[transition-state theory on optB88-vdW//r²SCAN+rVV10 (no better than guessing on published processes)] bare Cu(111) versus hydroxylated hexagonal La2O3(0001), with 10.0 OH per nm², initial uptake of (cyclopentadienyl)tris(dimethylamido)hafnium with no inhibitor, precursor at 10 Pa (remark: r2SCAN+rVV10 missed its lab check on sticking probabilities; first steps on ideal surfaces, not a film's selectivity; the slab has a lower form; this approach missed its lab check on selectivity; uptake on Cu(111) may be too high): orders of magnitude by which uptake on Cu(111) is faster than on La2O3 at 150 °C = -0.1, orders of magnitude by which uptake on Cu(111) is faster than on La2O3 at 250 °C = -0.7, orders of magnitude by which uptake on Cu(111) is faster than on La2O3 at 350 °C = -0.7
[transition-state theory on r²SCAN+rVV10] bare W(110), reaction Hf(NMe2)4 → C8H23HfN4* + H* (by C-H scission; Hf(NMe2)4 = tetrakis(dimethylamido)hafnium) at a full inhibitor layer of (3-aminopropyl)triethoxysilane (bound by APTES → SiC7H18NO2* + C2H5O*; 1.3 per nm²), less one molecule per cell,, 1.48 nm² cell, gas at 10 Pa (remark: not checked against measurements; an unconfirmed saddle; with estimated vibrations): log10 of the net rate per site in s⁻¹ at 150 °C, for this reaction in the absence of competing ones = 4.1, log10 of the net rate per site in s⁻¹ at 250 °C, for this reaction in the absence of competing ones = 4.1, log10 of the net rate per site in s⁻¹ at 350 °C, for this reaction in the absence of competing ones = 4.0
[r²SCAN+rVV10] bare Co(0001), reaction Mo(PhEt)2 → Mo(PhEt)* + PhEt* (Mo(PhEt)2 = bis(ethylbenzene)molybdenum), 1.47 nm² cell (remark: this method missed its lab check on barriers; from a constrained structure, not a true saddle; the adsorbed molecule has a nearly broken bond): barrier height measured from the adsorbed state = 0.18 eV
[transition-state theory on optB88-vdW//r²SCAN+rVV10] amorphous SiO2 film surface with an areal OH density of 4.1/nm², reaction O-H* + Ru(EtCp)2 → O-Ru(EtCp)* + EtCpH (Ru(EtCp)2 = bis(ethylcyclopentadienyl)ruthenium) at a full inhibitor layer of phenol (bound by phenol + OH* → C6H5O* + H2O; 4.1 per nm²), less one molecule per cell,, surface cell area 1.45 nm², p = 10 Pa (remark: not checked against measurements; from a constrained structure, not a true saddle; one patch of a glass that a learned potential made; the final products' energy is unknown; the slab has a lower form; with estimated vibrations): log10 of the net rate per site in s⁻¹ at 150 °C, for this reaction in the absence of competing ones = -62.1, log10 of the net rate per site in s⁻¹ at 250 °C, for this reaction in the absence of competing ones = -50.9, log10 of the net rate per site in s⁻¹ at 350 °C, for this reaction in the absence of competing ones = -43.2
[rev-vdW-DF2//r²SCAN+rVV10] amorphous HfO2 film surface with an areal OH density of 6.7/nm², (cyclopentadienyl)tris(dimethylamido)zirconium adsorbed on a full inhibitor layer of aniline (bound by aniline + OH* → C6H6N* + H2O; 4.2 per nm²), 1.19 nm² of surface per supercell (remark: not checked against measurements; one patch of a glass that a learned potential made): energy change on adsorption of the intact molecule (negative if bound) = -0.65 eV
[transition-state theory on optB88-vdW//r²SCAN+rVV10] (0001) surface of β-Si3N4 bearing 6.0 Si-H bonds and 6.0 NH groups per square nanometer, reaction Ru(dmbd)(CO)3 → Ru(dmbd)(CO)2* + CO (Ru(dmbd)(CO)3 = tricarbonyl(2,3-dimethylbutadiene)ruthenium), surface cell area 1.50 nm², p = 10 Pa (remark: r2SCAN+rVV10 missed its lab check on sticking probabilities): Arrhenius activation energy at 250 °C, relative to the adsorbed state = 2.18 eV, log10 of the forward rate constant from the adsorbed state (s⁻¹) at 250 °C = -6.8, log10(k_−1/s⁻¹) for the reverse step at 250 °C = 9.3, log10 of the reaction probability at 250 °C = -18.6
[rev-vdW-DF2//r²SCAN+rVV10] Mo(110), with half a layer of O in threefold hollows (2×1), reaction Ru(tmm)(CO)3 → RuC6H6O2* + CO* (Ru(tmm)(CO)3 = tricarbonyl(trimethylenemethane)ruthenium) at a full inhibitor layer of (dimethylamino)trimethylsilane (bound by SiMe3(NMe2) → SiC3H9* + C2H6N*; 1.1 per nm²), less one molecule per cell,, 1.82 nm² cell (remark: not checked against measurements): energy of the adsorbed products relative to the separated reactants = -0.56 eV
[rev-vdW-DF2//r²SCAN+rVV10] bare TiN(100) slab, reaction [C4H9S]* + RuCpEt(CO)2 → [C4H9S]Ru(C5H5)Et(CO)* + CO (RuCpEt(CO)2 = dicarbonyl(cyclopentadienyl)(ethyl)ruthenium) at a full inhibitor layer of butanethiol (bound by BuSH → C4H9S* + ½ H2; 5.6 per nm²), less one molecule per cell,, 1.78 nm² of surface per supercell (remark: not checked against measurements; its electronic state is in doubt; other bonds change too; the reference layer relaxed to a lower form): energy of the adsorbed products relative to the separated reactants = 2.11 eV
[transition-state theory on rev-vdW-DF2//r²SCAN+rVV10] rutile SnO2(110) with 4.7 nm⁻² terminal OH and 4.7 nm⁻² bridging OH, reaction O-[C3H9Si]* + MoO2Cl2 → O-MoOCl2(O[C3H9Si])* at a full inhibitor layer of (dimethylamino)trimethylsilane (bound by SiMe3(NMe2) + H* → SiC3H9* + C2H7N; 2.3 per nm²), less one molecule per cell,, surface cell area 1.29 nm², p = 10 Pa (remark: not checked against measurements; a structure isn't fully relaxed; from a constrained structure, not a true saddle; sensitive to the slab's thickness; the product can fall back, so it assumes a further step that takes 1 s; with estimated vibrations): log10 of the net rate per site in s⁻¹ at 250 °C, for this reaction in the absence of competing ones = -11.6, log10 of the net rate per site in s⁻¹ at 400 °C, for this reaction in the absence of competing ones = -9.7, log10 of the net rate per site in s⁻¹ at 550 °C, for this reaction in the absence of competing ones = -10.3
[transition-state theory on r²SCAN+rVV10] hydroxylated wurtzite ZnO(0001) (5.6 bridging OH/nm²), reaction Ru(EtCp)2 → Ru(EtCp)* + EtCp* (Ru(EtCp)2 = bis(ethylcyclopentadienyl)ruthenium) at a full inhibitor layer of aniline (bound by aniline + OH* → C6H6N* + H2O; 4.9 per nm²), less one molecule per cell,, surface cell area 1.44 nm², p = 10 Pa (remark: not checked against measurements; a structure isn't fully relaxed; a surface atom is drawn up, over an unknown barrier; from a constrained structure, not a true saddle; the polar slab has an unscreened field; with estimated vibrations): log10 of the attempt frequency for reaction from the adsorbed state in s⁻¹ at 250 °C = 13.6, log10 of the forward rate constant from the adsorbed state (s⁻¹) at 250 °C = -71.2
[RPBE//r²SCAN+rVV10] clean (001) surface of C54-type TiSi2, reaction C5H7O2* + H2 → Hacac + H* at a full inhibitor layer of acetylacetone (enol) (bound by Hacac → C5H7O2* + H*; 2.6 per nm²), 1.57 nm² of surface per supercell (remark: r2SCAN+rVV10 missed its lab check on layers' densities and losses; from a constrained structure, not a true saddle; the slab has a lower form): barrier height measured from the adsorbed state = 1.13 eV, apparent activation energy relative to the separated reactants = 1.16 eV
[transition-state theory on rev-vdW-DF2//r²SCAN+rVV10] clean c-TaN(100), distorted, reaction Ru(C6H6)(chd) → C12H13Ru* + H* (by C-H scission, on the surface's metal atoms; Ru(C6H6)(chd) = (benzene)(1,3-cyclohexadiene)ruthenium), surface cell area 1.54 nm², p = 10 Pa (remark: this method missed its lab check on sticking probabilities; a higher saddle may lie on the way; a lower path may exist; a structure isn't fully relaxed; its electronic state is in doubt; the ideal slab's distortion is peculiar to this cell): log10(k_−1/s⁻¹) for the reverse step at 250 °C = 7.2, log10 of the reaction probability at 250 °C = 0.0
[transition-state theory on rev-vdW-DF2//r²SCAN+rVV10] clean (111) surface of platinum, MoCl5 adsorbed on a full inhibitor layer of pyridine (bound by pyridine → C5H4N* + ½ H2; 4.2 per nm²), 1.67 nm² of surface per supercell (remark: not checked against measurements; each molecule is taken to wait as the bound ion; the adsorbed precursor is ionized, so this holds only at about one per cell; with estimated vibrations): Arrhenius parameter E_a of molecular desorption at 400 °C = 1.71 eV, base-10 logarithm of the rate constant for desorption of the intact molecule in s⁻¹ at 250 °C = 0.4, base-10 logarithm of the rate constant for desorption of the intact molecule in s⁻¹ at 400 °C = 4.1, base-10 logarithm of the rate constant for desorption of the intact molecule in s⁻¹ at 550 °C = 6.4
[transition-state theory on optB88-vdW//r²SCAN+rVV10] clean (110) surface of copper, reaction Ru(EtCp)2 → C14H17Ru* + H* (by C-H scission; Ru(EtCp)2 = bis(ethylcyclopentadienyl)ruthenium) at a full inhibitor layer of (dimethylamino)trimethylsilane (bound by SiMe3(NMe2) → SiC5H14N* + ½ H2; 1.9 per nm²), surface cell area 1.08 nm², p = 10 Pa (remark: not checked against measurements; assumes that the H is carried off; with estimated vibrations): log10 of the net rate per site in s⁻¹ at 150 °C, for this reaction in the absence of competing ones = -12.7, log10 of the net rate per site in s⁻¹ at 250 °C, for this reaction in the absence of competing ones = -10.4, log10 of the net rate per site in s⁻¹ at 350 °C, for this reaction in the absence of competing ones = -8.8
[transition-state theory on optB88-vdW//r²SCAN+rVV10] amorphous MoO3 with 4.1 OH per nm² (a model of molybdenum's native oxide), reaction Ru(EtCp)2 → C14H17Ru* + H* (by C-H scission; Ru(EtCp)2 = bis(ethylcyclopentadienyl)ruthenium) at a full inhibitor layer of bis(dimethylamino)dimethylsilane (bound by SiMe2(NMe2)2 + H* → SiC4H12N* + C2H7N; 2.0 per nm²), less one molecule per cell,, 1.46 nm² cell, gas at 10 Pa (remark: not checked against measurements; from a constrained structure, not a true saddle; one patch of a glass that a learned potential made; the adsorbed precursor is ionized, so this holds only at about one per cell; the product can fall back, so it assumes a further step that takes 1 s; with estimated vibrations): log10 of the net rate per site in s⁻¹ at 150 °C, for this reaction in the absence of competing ones = -8.0, log10 of the net rate per site in s⁻¹ at 250 °C, for this reaction in the absence of competing ones = -8.8, log10 of the net rate per site in s⁻¹ at 350 °C, for this reaction in the absence of competing ones = -9.6
[r²SCAN+rVV10] native-oxide model for ruthenium consisting of a disordered RuO2 layer on Ru(0001) with 3.8 OH per square nanometre, reaction O-H* + Ru(EtCp)2 → O-Ru(EtCp)* + EtCpH (Ru(EtCp)2 = bis(ethylcyclopentadienyl)ruthenium) at a full inhibitor layer of acetylacetone (enol) (bound by Hacac + OH* → C5H7O2* + H2O; 2.5 per nm²), less one molecule per cell,, 1.57 nm² of surface per supercell (remark: not checked against measurements; its electronic state is in doubt; one patch of a glass that a learned potential made): overall reaction energy, separated reactants to separated products = 0.69 eV
[transition-state theory on rev-vdW-DF2//r²SCAN+rVV10 (no better than guessing on published processes)] TiN(111), with a full layer of O in the places of the next N, and H on one O in three versus amorphous SiO2 with 4.1 OH per nm², initial uptake of dicarbonyl(cyclopentadienyl)cobalt with no inhibitor, precursor at 10 Pa (remark: this method missed its lab check on sticking probabilities; first steps on ideal surfaces, not a film's selectivity; one patch of a glass that a learned potential made; the slab has a lower form; this approach missed its lab check on selectivity; uptake on SiO2 may be too low; uptake on oxidised TiN is rough): log₁₀ of the uptake-rate ratio of oxidized TiN to SiO2 at 150 °C = 7.2, log₁₀ of the uptake-rate ratio of oxidized TiN to SiO2 at 250 °C = 6.9, log₁₀ of the uptake-rate ratio of oxidized TiN to SiO2 at 350 °C = 6.7
[transition-state theory on rev-vdW-DF2//r²SCAN+rVV10 (no better than guessing on published processes)] clean Co(0001) compared with amorphous SiO2 with an OH density of 4.1 nm⁻², initial uptake of Co(CO)3(NO) with no inhibitor, p_precursor = 10 Pa (remark: this method missed its lab check on sticking probabilities; first steps on ideal surfaces, not a film's selectivity; one patch of a glass that a learned potential made; the slab has a lower form; this approach missed its lab check on selectivity; uptake on Co(0001) may be too high): orders of magnitude by which uptake on Co(0001) is faster than on SiO2 at 150 °C = 15.1, orders of magnitude by which uptake on Co(0001) is faster than on SiO2 at 250 °C = 12.9, orders of magnitude by which uptake on Co(0001) is faster than on SiO2 at 350 °C = 11.3
[r²SCAN+rVV10] clean NiSi(010) (Pnma setting, b the shortest axis), reaction [C4H9S]* + MoO2Cl2 → Cl* + [C4H9S]MoO2Cl at a full inhibitor layer of butanethiol (bound by BuSH → C4H9S* + H*; 4.4 per nm²), 1.13 nm² of surface per supercell (remark: not checked against measurements; from a constrained structure, not a true saddle; the products lie above the transition state; the slab has a lower form; the top is only an upper limit; the top may be a constrained point on the way into the layer): apparent activation energy relative to the separated reactants = -0.32 eV
[transition-state theory on optB88-vdW//r²SCAN+rVV10] Si0.5Ge0.5(100) with Si–Ge dimers each carrying OH on the Si and H on the Ge, the OH alternating sides along the row, tricarbonyl(trimethylenemethane)ruthenium adsorbed, 1.22 nm² of surface per supercell (remark: not checked against measurements; one random arrangement of the alloy): Arrhenius parameter E_a of molecular desorption at 250 °C = 0.62 eV, base-10 logarithm of the rate constant for desorption of the intact molecule in s⁻¹ at 150 °C = 10.1, base-10 logarithm of the rate constant for desorption of the intact molecule in s⁻¹ at 250 °C = 11.6, base-10 logarithm of the rate constant for desorption of the intact molecule in s⁻¹ at 350 °C = 12.5, base-10 logarithm of the rate constant for desorption of the intact molecule in s⁻¹ at 450 °C = 13.2
[transition-state theory on r²SCAN+rVV10] clean (0001) surface of ruthenium, reaction [C6H17N2Si]* + HfCp2Me2 → Me* + [C6H17N2Si]Hf(C5H5)2Me* (HfCp2Me2 = bis(cyclopentadienyl)dimethylhafnium) at a full inhibitor layer of bis(dimethylamino)dimethylsilane (bound by SiMe2(NMe2)2 → SiC6H17N2* + ½ H2; 1.9 per nm²), less one molecule per cell,, surface cell area 1.57 nm², p = 10 Pa (remark: not checked against measurements; from a constrained structure, not a true saddle; with estimated vibrations): log10 of the attempt frequency for reaction from the adsorbed state in s⁻¹ at 250 °C = 13.1, log10 of the forward rate constant from the adsorbed state (s⁻¹) at 250 °C = -6.9
[r²SCAN+rVV10] a-WO3 surface (4.1 OH nm⁻²) representing the native oxide of tungsten, MoCl5 adsorbed on a full inhibitor layer of ethanol (bound by EtOH + OH* → C2H5O* + H2O; 3.4 per nm²), less one molecule per cell,, 1.46 nm² of surface per supercell (remark: one patch of a glass that a learned potential made): nearest-neighbor distance from the molecule's Mo to surface O = 2.12 angstrom, h(Mo) of the precursor above the uppermost heavy atom of the unperturbed layer = 0.3 angstrom, net Bader charge of the adsorbed molecule = -0.09 e
[transition-state theory on rev-vdW-DF2//r²SCAN+rVV10] hexagonal-phase La2O3(0001) hydroxylated to 10.0 OH groups/nm², reaction HfCl4 → HfCl3* + Cl* at a full inhibitor layer of butanethiol (bound by BuSH + OH* → C4H9S* + H2O; 5.8 per nm²), surface cell area 1.20 nm², p = 10 Pa (remark: not checked against measurements; an unconfirmed saddle; the inhibitors move aside, over an unknown barrier; the slab has a lower form; the surface has many forms, and lower ones may exist; with estimated vibrations): log10 of the forward rate constant from the adsorbed state (s⁻¹) at 250 °C = -13.1
[optB88-vdW//r²SCAN+rVV10] wurtzite CoO(0001) with 5.7 bridging OH per nm² (a model of cobalt's native oxide), reaction C2H5O* → C2H4 + OH* at a full inhibitor layer of ethanol (bound by EtOH + OH* → C2H5O* + H2O; 5.7 per nm²), 1.40 nm² cell (remark: r2SCAN+rVV10 missed its lab check on layers' densities and losses; the initial surface has a lower form; the reference surface relaxed to a lower form; this method nearly closes the oxide's gap): activation energy = 1.94 eV, ΔE_r (products adsorbed on the surface) = 0.17 eV, energy change of reaction, with the gaseous product released from the surface = 0.97 eV
[transition-state theory on HSE06-D3(BJ)//r²SCAN+rVV10] H/Si(110) (1 H on each first-layer Si), reaction Si-H* + MoOCl4 → Si-Cl* + MoHOCl3, surface cell area 1.25 nm², p = 10 Pa (remark: r2SCAN+rVV10 missed its lab check on sticking probabilities; an electron probably moves on adsorption; its electronic state is in doubt; the path was followed in a higher electronic state; with estimated vibrations): log10 of the forward rate constant from the adsorbed state (s⁻¹) at 250 °C = 0.0
[transition-state theory on r²SCAN+rVV10] 4H-SiC(0001), with one H on each top Si atom, reaction Si-H* + Mo(PhEt)2 → Si-Mo(PhEt)(PhEt·H)* (Mo(PhEt)2 = bis(ethylbenzene)molybdenum), 0.98 nm² cell, gas at 10 Pa (remark: this method missed its lab check on sticking probabilities; a higher saddle may lie on the way; a lower path may exist; a structure isn't fully relaxed; crowded by its periodic images; on the hexagonally stacked one of this polytype's two terraces; other bonds change too; the product can fall back, so it assumes a further step that takes 1 s; with estimated vibrations): log10 of the net rate per site in s⁻¹ at 150 °C, for this reaction in the absence of competing ones = -42.3, log10 of the net rate per site in s⁻¹ at 250 °C, for this reaction in the absence of competing ones = -36.8, log10 of the net rate per site in s⁻¹ at 350 °C, for this reaction in the absence of competing ones = -33.1, log10 of the net rate per site in s⁻¹ at 450 °C, for this reaction in the absence of competing ones = -30.4
[transition-state theory on ωB97M-V//r²SCAN+rVV10] amorphous Al2O3 film surface with an areal OH density of 7.2/nm², reaction O-H* + Hf(OiPr)4 → O-Hf(OiPr)3* + iPrOH (Hf(OiPr)4 = tetraisopropoxohafnium), surface cell area 2.22 nm², p = 10 Pa (remark: r2SCAN+rVV10 missed its lab check on sticking probabilities; a lower path may exist; one patch of a glass that a learned potential made; the slab has a lower form): log10(k_−1/s⁻¹) for the reverse step at 250 °C = 6.6